Simulation summary

crystal  space group  system  theory  remark  result
Si₁₂CN₁₅  No. 6  -  PBEsol  -  largest atomic spin magnetic moment 0.343 μ_B
tin arsenide Sn₄As₃  No. 166  (101̄1) facet, 10.6 Å film  r2SCAN  -  E_vac − EF 4.58 eV
ordered Sn₀.₂₅Ge₀.₇₅S₀.₅Se₀.₅  No. 6  sheet, 1 layer  rVV10  -  formation energy -0.26 eV/atom
PbGeCTe  No. 156  sheet, 1 layer  PET-OMat-S (machine-learned potential)  doubtful: it includes the strain energy of another functional's geometry  formation energy 0.35 eV/atom
NiAs-type VP  -  (101̄0) facet, 13.6 Å film  PBE  -  mean distance to the closest neighbouring atom 2.361 Å; film thickness t from the outermost nuclear positions 12.72 Å; minimum interatomic distance 2.299 Å
GeSiO4  Cmmm  (010) surface, 9.2 Å film  PBEsol+D3(BJ)  -  E_vac − E_VBM 7.55 eV
titanium iridium silicide TiIrSi₂  No. 26  (010) facet, 14.0 Å film  PBE  -  DOS within ~0.2 eV of EF 0.641 states/eV per atom
Ti2AlC MAX phase  P63/mmc  Ga substituting for Al, 1 in 8  PBE  -  DOS within ~0.4 eV of EF 0.403 states/eV per atom